compound; system; method; remark; result
w-AlN:Sc with Sc at 50% of cation sites; (0001) film, +1% biaxial strain, one Al24Sc24N48 SQS, single-domain; r2SCAN+rVV10; not checked against measurements; "elastic constant C11 283 GPa; elastic constant C12 168 GPa; elastic constant C13 138 GPa; elastic constant C33 117 GPa; elastic constant C44 128 GPa"
amorphous SiO2 with 4.1 OH per nm²; "Si atom (in a molecule with no bond to the surface; bonded to 3 H and N) of intact adsorbed SiH3(NiPr2), coverage 0.69 per nm²"; r2SCAN+rVV10; "one small patch, and a learned potential made the glass; the surface is metastable, as it has a lower form; at best metastable, as a reacted form is lower"; "shortest Si-H bond distance 1.48 Å; maximum bond distance r_max(Si–H) 1.49 Å; bond length d(Si-N) 1.76 Å; vertical distance above the highest heavy atom of the adsorbate-free surface 1.6 Å"
zinc-blende Si0.5Ge0.5; vacancy–vacancy complex (V(Ge)–V(Si)), an ordered alloy, charge +1, spin 1/2, about Cs symmetry, nucleus: Si with 4 Ge at 2.40 Å, 11.74 Å from the atom with the most spin; r2SCAN on HSE06 geometries; "rough, as it's sensitive to the k-mesh; the isotropic part lacks core polarization"; "²⁹Si a_iso -12.4 MHz; A_dip(²⁹Si) (A∥ = A_iso + 2A_dip) -1.12 MHz"
amorphous InGaZnO_x (In/Ga/Zn molar ratio 2/1/2); defects: none; r2SCAN; "such values missed their lab check; a learned potential made the glass"; "mean size of the quadrupole coupling C_Q of ⁶⁷Zn (highest of 4 quenched samples) 24.0 MHz; scatter (1σ) of the mean size of the quadrupole coupling C_Q of ⁶⁷Zn (over 4 quenched samples) 1.9 MHz; mean size of the quadrupole coupling C_Q of ⁷¹Ga (mean over 4 quenched samples) 16.1 MHz; mean size of the quadrupole coupling C_Q of ⁷¹Ga (lowest of 4 quenched samples) 15.6 MHz; mean size of the quadrupole coupling C_Q of ⁷¹Ga (highest of 4 quenched samples) 17.2 MHz; scatter (1σ) of the mean size of the quadrupole coupling C_Q of ⁷¹Ga (over 4 quenched samples) 0.7 MHz"
initially bare amorphous InGaZnO4, after adsorbing 6.0 HBr per nm²; 1.16 nm² cell; RPBE//r2SCAN+rVV10; "a rebuilt layer, which a real surface needn't reach; one patch of a glass that a learned potential made"; change in vacuum level on surface modification, aligned to the potential in the slab interior 0.70 eV
polar orthorhombic (Pca21) ZrO2 with Yb on 12.5% of the cation sites and compensating vacancies on 3.12% of the O sites; stress-free, one quasi-random Zr28Yb4O62 cell, single domain, axis 1 the long one and 3 along the polarization as counted from fluorite; LDA; "not checked against measurements; the polar phase is strongly distorted; the atoms moved further after the cell was relaxed, which leaves some stress"; "piezoelectric coefficient e31 2.92 C m⁻²; piezoelectric coefficient e32 -1.28 C m⁻²; piezoelectric coefficient e15 0.11 C m⁻²; piezoelectric coefficient e24 1.21 C m⁻²"
amorphous sp²-bonded BN; one HF molecule, at one cell's lowest site, centred 2.79 Å from the nearest atom of the undisturbed glass, closest contact H to N 1.75 Å, at rest; r2SCAN+rVV10; "the glass is a bond-switching model; for the intact gas, which may also react with the glass"; "molecular Bader charge -0.08 e; molecular bond length 0.971 Å; maximum atomic displacement of the glass 0.11 Å; ΔE_strain of the amorphous host 0.08 eV"
isolated slab with 6 metal-atom layers built from bulk ferroelectric Pca21 HfO2 in the (001) orientation; polar c axis, 1×2 supercell, 3 OH⁻ adsorbed on the positive surface and as many H⁺ on the negative surface per 52 Å² cell; one-shot HSE06 on r2SCAN+rVV10 orbitals and geometries; "not checked against measurements; sensitive to the arrangement of H; the k-mesh can miss a band edge"; "ionization potential (IP) on the positive-polarization side 7.94 eV; ionisation potential at the negatively polarised face 7.21 eV; P+ surface electron affinity 2.37 eV; electron affinity E_vac − EC on the side with negative bound polarization charge 1.64 eV; computed band gap (counting any surface states) 5.6 eV"